Q: What does PET-MAD-S 1.6 (machine-learned potential) give for rhombohedral Pb3ZnS3Te [#160]?
A: The GH is 11.27 GPa, the modulus of elasticity (Hill average) is 29.97 GPa, the c11 is 64.42 GPa, the c12 is 41.68 GPa, the c13 is 17.52 GPa and the c33 is 25.85 GPa.